Task: estimate the GGA-PBEsol result for the band of the Mo-Cl stretch of Cl bonded to Mo (mixed with the motion of the slab's own bonds; one mode per cell) at the reacting site after the step MoO2Cl2 → MoO2Cl* + Cl* on p(2×2) buckled-dimer reconstruction of clean Si(100) (simulation cell of 1.2 nm²) (remark: the product may have lower forms).
Answer: mean length of the stretching bonds 2.271 Å

Q: What does rev-vdW-DF2 give for the band of the Si-O stretch of OH bonded to Si (mixed with the motion of the slab's own bonds; 2 modes per cell) at the reacting site before the step O-H* + SiMe3(NMe2) → O-SiMe3* + HNMe2 on 4H-SiC(0001), with one OH on each top Si atom (1.0 nm² cell) (remark: an idealized termination)?
A: The mean length of the stretching bonds is 1.670 Å.

Q: What does GGA-PBEsol give for the band of the Si-H stretch of SiH2 bonded to two O (2 modes per cell) at the reacting site after the step O-SiH2I* + H2O → O-SiH2(OH)* + HI (earlier: SiH2I2 binds at O-H and loses I as HI) on α-cristobalite SiO2(101) with 4.9 single silanols per nm² (1.6 nm² cell) (remark: the product may have lower forms)?
A: The mean length of the stretching bonds is 1.490 Å.

Task: estimate the rev-vdW-DF2 result for the band of the N-H stretch of weakly hydrogen-bonded NH bonded to three Al (6 modes per cell) on AlN(10-10) with OH and H coadsorbed one per site on all first-layer Al and N atoms respectively (simulation cell of 0.9 nm²).
Answer: mean length of the stretching bonds 1.039 Å

Task: estimate the r2SCAN+rVV10 result for the band of the antisymmetric Al-F stretch of F bonded to two Al (mixed with the skeletal bend at Al bonded to three F and three O; the higher in wavenumber of 2 such; one mode per cell) on fluorinated α-Al2O3(0001), with 15.3 bridging F per nm² (simulation cell of 1.4 nm²).
Answer: mean length of the stretching bonds 1.805 Å, Cartesian force constant between the bond's two atoms (along the bond) 9.2 eV/Å² and share of the named motion in the band 67 %

Q: What does rev-vdW-DF2 give for the band of the N-H stretch of NH bonded to two Si (2 modes per cell) on amorphous Si3N4 with 4.3 NH2/nm² and 4.3 NH/nm² (simulation cell of 1.2 nm²) (remark: one small patch, and a learned potential made the glass)?
A: The mean length of the stretching bonds is 1.020 Å.

Q: What does r2SCAN+rVV10 give for the band of the C-C stretch of CH bonded to two C and Ru (the 2nd highest in wavenumber of 4 such; one mode per cell) at the reacting site after the step aniline → NHPh* + H* (aniline dissociates at a bond to H) on bare Ru(0001) (1.0 nm² cell) (remark: the product may have lower forms)?
A: The mean length of the stretching bonds is 1.443 Å, the Cartesian force constant between the bond's two atoms (along the bond) is 24.6 eV/Å² and the share of the named motion in the band is 75 %.

Task: estimate the r2SCAN+rVV10 result for the band of the O-H stretch of hydrogen-bonded OH bonded to two Hf (one mode per cell) at the reacting site after the step O-H* + O-HfCl3* → (O)2HfCl2* + HCl (earlier: HfCl4 binds at O-H and loses Cl as HCl) on hydroxylated (-111) surface of monoclinic HfO2 with 2.3 terminal OH/nm² and 2.3 bridging OH/nm² (simulation cell of 1.3 nm²) (remark: the product may have lower forms).
Answer: mean length of the stretching bonds 0.997 Å, Cartesian force constant between the bond's two atoms (along the bond) 34.3 eV/Å² and hydrogen-bond length from H to O 1.74 Å

Q: What does r2SCAN+rVV10 give for the band of the antisymmetric Mo-O stretch of O bonded to three Mo (the higher in wavenumber of 2 such; 8 modes per cell) on Mo(110), with half a layer of O in threefold hollows (2×1) (simulation cell of 1.1 nm²)?
A: The mean length of the stretching bonds is 2.048 Å and the Cartesian force constant between the bond's two atoms (along the bond) is 8.7 eV/Å².

Task: estimate the GGA-PBEsol result for the band of the Ge-H stretch of GeH bonded to three Si (mixed with the Ge-H stretch of GeH bonded to Ge and two Si; one mode per cell) on H/Si0.5Ge0.5(100)-(2×1) with two H per dimer (one on each atom) (simulation cell of 1.2 nm²) (remark: one random arrangement of the alloy).
Answer: mean length of the stretching bonds 1.547 Å

Q: What does r2SCAN+rVV10 give for the band of the antisymmetric Si-Cl stretch of Cl bonded to Si (one mode per cell) at the reacting site after the step SiH2Cl2(g) → SiHCl2* + H* (at the two atoms of one dimer (bare Si and bare Si)) on clean Si0.25Ge0.75(001)-2×1 (simulation cell of 2.5 nm²) (remark: the product may have lower forms)?
A: The mean length of the stretching bonds is 2.055 Å and the Cartesian force constant between the bond's two atoms (along the bond) is 14.5 eV/Å².

Q: What does GGA-PBEsol give for the band of the symmetric Si-Cl stretch of Cl bonded to Si (one mode per cell) at the reacting site after the step SiH2Cl2(g) → SiHCl2* + H* (at two bonded surface atoms (bare Ge and bare Ge)) on Ge(110) covered with hydrogen except at the reacting site (simulation cell of 1.4 nm²) (remark: the product may have lower forms)?
A: The mean length of the stretching bonds is 2.063 Å.